crystal; case; functional; remark; TS energy relative to separated reactants [eV]; energy barrier with respect to the adsorbed state [eV]; change in transition-state energy due to the inhibitor (inhibited − uninhibited, most favorable site on each) [eV]; reaction energy from the separated reactants to the adsorbed products [eV]; overall reaction energy, separated reactants to separated products [eV]
amorphous HfO₂ film surface with an areal OH density of 6.7/nm²; "reaction O-H* + HfCpCl3 → O-HfCl3* + CpH (HfCpCl3 = trichloro(cyclopentadienyl)hafnium) at a full inhibitor layer of butanethiol (bound by BuSH + OH* → C4H9S* + H2O; 3.3 per nm²), less one molecule per cell,, supercell area of 1.19 nm²"; optB88-vdW//r2SCAN+rVV10; "not checked against measurements; one patch of a glass that a learned potential made"; -0.18; 1.37; 0.99; -0.75; -0.82